Computed values

DFT-PBEsol predicts that a neutral Cs vacancy (12-fold site) in Cs2CO3 (P21/c) (24-atom cell) has a mean outward relaxation of the nearest neighbours around the defect of 0.165 Å and a maximum atomic displacement in the host lattice of 1.131 Å.

DFT-r2SCAN predicts that a neutral missing B atom (10-fold site) in Mn6B2Si (No. 71) (36-atom supercell) has a mean outward relaxation of the nearest neighbours around the defect of -0.038 Å and a maximum atomic displacement in the host lattice of 0.163 Å.

DFT-r2SCAN predicts that a neutral missing Mo atom (next to 10 Mo and 4 Ta) in Ta2Mo5 (No. 166) (28-atom supercell) (remark: doubtful: the result may have an error that comes from the set-up or the analysis) has a mean outward relaxation of the nearest neighbours around the defect of -0.024 Å.

DFT-r2SCAN gives a neutral missing Ir atom (site 2 of 3) in V2Ru3Ir3 (No. 6) (32-atom supercell) a mean outward relaxation of the nearest neighbours around the defect of -0.017 Å and a maximum atomic displacement in the host lattice of 0.071 Å.

DFT-r2SCAN gives a neutral Al antisite on the vanadium site (3-fold site) in V3AlC2 (No. 194) (48-atom supercell) a mean outward relaxation of the nearest neighbours around the defect of 0.035 Å and a maximum atomic displacement in the host lattice of 0.047 Å.

DFT-r2SCAN predicts that a neutral missing O atom (site 1 of 2) in FeZnSn2O6 (No. 146) (40-atom supercell) has a mean outward relaxation of the nearest neighbours around the defect of 0.026 Å and a maximum atomic displacement in the host lattice of 0.260 Å.

rVV10 gives a neutral Sb antisite on the Se site (next to 1 Al and 2 Sb) in AlSbSe4 (No. 12) (36-atom supercell) a mean outward relaxation of the nearest neighbours around the defect of 0.287 Å and a maximum atomic displacement in the host lattice of 1.100 Å.

DFT-HSE06 gives a neutral missing S atom (site 2 of 2) in ordered CdS0.4Se0.6 (No. 8) (30-atom supercell) a mean outward relaxation of the nearest neighbours around the defect of -0.209 Å and a maximum atomic displacement in the host lattice of 0.693 Å.